Computed values

When delafossite AgAlO2 in R-3m (-1.5% uniaxial strain along [11-20]) is calculated with HLE16, the computed direct gap E_g,dir is 3.143 eV.

We ran HSE06 hybrid DFT on Y2Pt6Al in C2/m, no. 12 (remark: doubtful: it includes the strain energy of another functional's geometry) and found that its E_f is -1.2 eV atom⁻¹.

We ran SevenNet-l3i5 (machine-learned potential) on VSe in P63/mmc (+2.4% uniaxial strain along [1-100]) (remark: not the ground state) and found that its energy relative to the unstrained structure is 2.582 meV per atom and its uniaxial stress (tension positive) is 1.992 GPa.

When Ge3Si in P21/m (-2% biaxial strain in the (001) plane) is calculated with Tersoff (force field), the lowest zone-center optical phonon frequency (negative if imaginary) is 107.6 cm⁻¹.

When LiCd2GaS4 in I-42m is calculated with MACE-MPA-0+D3(BJ) (machine-learned potential), the lowest zone-center optical phonon frequency (negative if imaginary) is 59.44 cm⁻¹.

We ran DFT (PBEsol) on NbPt2 in Fd-3m and found that its Poisson's ratio (Voigt–Reuss–Hill average) is 0.291, its polycrystalline longitudinal elastic wave velocity v_l is 5.171 km/s, its shear sound speed (polycrystalline) is 2.810 km/s and its elastic Debye temperature θ_D is 368.5 K.

When LiO3 (lithium ozonide) in Imm2, no. 44 ([010], [100] shear strain component = +2.4%) is calculated with r2SCAN meta-GGA, the average DOS within approximately ±0.2 eV of the Fermi level is 0.188 states/eV per atom, the average Fermi velocity is 3.543 10⁵ m/s, the energy relative to the unstrained structure is 0.592 meV per atom and the shear stress σ_s is 0.842 GPa.

We ran r2SCAN meta-GGA on W3Pt in Pm-3n, no. 223 and found that its average DOS within approximately ±0.2 eV of the Fermi level is 0.868 states/eV per atom, its G_VRH is 108.3 GPa, its E_VRH is 291.7 GPa, its elastic stiffness c11 is 612.8 GPa, its elastic stiffness c12 is 168.5 GPa and its elastic stiffness c44 is 63.94 GPa.

When Ti4CuNi in P4/mmm, no. 123 (P = 2 GPa) is calculated with r2SCAN meta-GGA, the volume per atom is 15 Å3/atom.

We ran r2SCAN meta-GGA on K3MnCl5 in I4/mcm, no. 140 (ferromagnetic configuration) and found that its E_f is -2.0 eV atom⁻¹.

We ran LDA (VWN) on Cs2HgF6 in Fm-3m, no. 225 and found that its average DOS within approximately ±0.2 eV of the Fermi level is 1.100 states/eV per atom.

We ran PBEsol+SOC on Pt5PbGe in P4/mmm and found that its average DOS within approximately ±0.2 eV of the Fermi level is 0.154 states/eV per atom.

In the lab, CdS (β) shows a band gap of 2.5 eV (single crystal). We ran DFT-LDA on CdS (cadmium sulfide) in P6_3mc, no. 186 and found that its computed VBM–CBM gap is 0.9 eV.

We ran WC on NiZnAs in F-43m, no. 216 and found that its average DOS within approximately ±0.2 eV of the Fermi level is 0.399 states/eV per atom and its average Fermi velocity is 7.195 10⁵ m/s.

When LaNi4Si in Cmmm, no. 65 is calculated with AM05, the optical reflectivity at a wavelength of 589 nm is 59.05 %, the real part of the complex refractive index at 589 nm is 2.452, the k (589 nm) is 3.469, the real part of the complex refractive index at 193 nm is 1.502 and the k (193 nm) is 1.875.

We ran r2SCAN meta-GGA on Mn6ZnSiN2 in P4/mmm (remark: doubtful) and found that its volume per atom is 12 Å3/atom.